6-layer stack of WSe2 in AbA BcB CaC AbA CaC AbA stacking, stacking sequence read from the bottom up, capital letters denote anions; optB86b-vdW (remark: not checked against measurements); average electrostatic potential at the atoms of layer 2 relative to those of layer 1 (layers numbered from the bottom) -41.0 mV; average electrostatic potential at the atoms of layer 3 relative to those of layer 2 (layers numbered from the bottom) -50.6 mV; average electrostatic potential at the atoms of layer 4 relative to those of layer 3 (layers numbered from the bottom) -48.7 mV; average electrostatic potential at the atoms of layer 5 relative to those of layer 4 (layers numbered from the bottom) 47.5 mV; average electrostatic potential at the atoms of layer 6 relative to those of layer 5 (layers numbered from the bottom) -57.2 mV